crystal; space group; system; method; C–O–C bond angle [deg]
C; Fd-3m; O–O complex (O(C)–O(C)), charge -2, C2h symmetry, atom: the other of the defect's two O, with 2 C as neighbours; r2SCAN; 129